DFT results

| Compound | Symmetry | Case | Functional | Remark | Maximum atomic displacement in the host lattice [angstrom] |
|---|---|---|---|---|---|
| AuCo3Sb12 | #148 | Va_Sb× defect (next to 2 Co), 32-atom simulation cell | r²SCAN | - | 0.305 |
| TiHfSi2O8 | #8 | Va_O× defect (site 3 of 8), 36-atom simulation cell | r²SCAN | - | 0.355 |
| W5Ti3 | #12 | C_i× defect, 24-atom simulation cell | r²SCAN | - | 0.253 |
| Ga3PdSc4 | #25 | C_i× defect, 32-atom simulation cell | r²SCAN | - | 0.139 |
| SnZn2Se4 | #111 | Sn_i× defect, 28-atom simulation cell | r²SCAN | - | 1.860 |
| Pb7SSe4Te2 | #12 | Li_i× defect, 42-atom simulation cell | r²SCAN | - | 0.355 |
| CdYCsBr6 | #149 | Cs_i× defect, 27-atom simulation cell | r²SCAN | - | 0.428 |
| Mg3Y3PtCuAl | P3 | neutral Y interstitial, 27-atom cell | r²SCAN | - | 0.948 |
| Ga12Mg | #204 | Ga_i× defect, 26-atom simulation cell | r²SCAN | - | 0.473 |
| Al4Ti8C3N | #10 | N_i× defect, 32-atom simulation cell | r²SCAN | - | 0.176 |
| HgCd2Se3 | #8 | Se_i× defect, 30-atom simulation cell | r²SCAN | - | 1.228 |
| Cr2La2CSi2 | #139 | Va_Cr× defect, 35-atom simulation cell | r²SCAN | - | 0.168 |
| Ge7C | #44 | Cu_i× defect, 32-atom simulation cell | r²SCAN | - | 1.565 |
| TiZrHfTe6 | #156 | Zr_i× defect, 36-atom simulation cell | r2SCAN+D3(BJ) | - | 0.115 |
| ScPtZn | P31m | neutral C interstitial, 27-atom cell | r²SCAN | - | 0.252 |
| Al4GaIn3N8 | #156 | Li_i× defect, 48-atom simulation cell | r²SCAN | - | 0.144 |
| Al7P5As2 | #160 | Al_i× defect, 56-atom simulation cell | r²SCAN | - | 0.111 |
| Sn2Ge2Si3 | #8 | Va_Si× defect (site 6 of 6), 42-atom simulation cell | r²SCAN | - | 2.038 |
| Sn3PdSr | #107 | Va_Sn× defect (9-fold site), 25-atom simulation cell | r²SCAN | - | 0.174 |
| TiTe | #109 | Te_i× defect, 36-atom simulation cell | r²SCAN | - | 0.461 |
| ZrPbO3 | #74 | O_i× defect, 30-atom simulation cell | HSE06 | - | 0.337 |
| ScY4P5 | #87 | P_i× defect, 30-atom simulation cell | r²SCAN | - | 0.647 |
| Ga2Co3Mn | #164 | Va_Ga× defect (site 3 of 3), 36-atom simulation cell | r²SCAN | doubtful | 0.213 |
| Zn2BaSi2 | #139 | O_i× defect, 25-atom simulation cell | r²SCAN | - | 0.463 |
| W4VCN4 | #156 | W_V× defect, 40-atom simulation cell | r²SCAN | doubtful: the cells may differ in a second way, such as a distortion that only some of them made, so their differences needn't come from the stated change | 0.090 |
| ZrBr2I2 | #2 | Va_Zr× defect, 30-atom simulation cell | r2SCAN+D3(BJ) | - | 2.296 |
| OsRb2F6 | #225 | F_i× defect, 36-atom simulation cell | r²SCAN | - | 0.756 |
| TaWSSe3 | P-3m1 | neutral Cu interstitial, 36-atom cell | r2SCAN+rVV10 | - | 0.185 |
| ordered Sn0.25Ge0.3125Si0.4375 | #8 | Ge_i× defect, 32-atom simulation cell | r²SCAN | - | 0.205 |
| InAl5N4P2 | Cm | neutral Al vacancy (site 1 of 5), 36-atom cell | PBEsol | - | 0.665 |
| AuPd3P8 | #148 | O_i× defect, 24-atom simulation cell | r²SCAN | - | 0.465 |
| CuF3 | #204 | F_i× defect, 32-atom simulation cell | r²SCAN | - | 2.229 |